Simulation summary

cubic VRhGe (space group F-43m, No. 216) | r2SCAN (remark: without LO-TO splitting) | top zone-centre optical mode: 257 cm-1
A15 Nb3Au, +3% (111) biaxial strain, out-of-plane dimension fixed | HSE06 (remark: without LO-TO splitting) | top zone-centre optical mode: 211 cm-1
dhcp palladium, +1.6% axial strain along [11-20] at fixed cross-section | HSE12s (remark: without LO-TO splitting) | top zone-centre optical mode: 220 cm-1
orthorhombic strontium stannate (space group Cmcm, No. 63) | MACE-MPA-0 (machine-learned potential) (remark: without LO-TO splitting) | top zone-centre optical mode: 649 cm-1